Calculated properties

## InGaS2 in Pmn21, (100) surface, 7.5 Å film
HSE06@PBE results
computed band gap: 2.1 eV

## SiGeN₂O(100) slab in P2₁, no. 4, 4.8 Å thick layer
LDA results
ionization potential: 7.1 eV

## Cs2CdHgCl6 in Fm-3m
PBEsol results
mean electron effective mass: 0.18 electron masses

## LiZnP in F-43m, (110) surface, 6.1 Å film
r2SCAN+D3(BJ) results
surface energy: 0.9 J/m²

## Al₂NP(11-20) slab in R3m, no. 160, 5.2 Å thick layer
PBE results
computed smallest direct gap: 0.850 eV

## Sc4InN5 in Immm
PBEsol results
computed band gap: 0.5 eV

## ordered In₀.₅Ga₀.₅P₀.₅Sb₀.₅(11-20) slab in P3m1, no. 156, 8.4 Å thick layer
PBEsol results
surface energy: 0.3 J/m²

## beta-FeB in Pnma, (010) surface, 4.4 Å film
CHGNet 0.3.0 (machine-learned potential) results
surface energy: 1.8 J/m²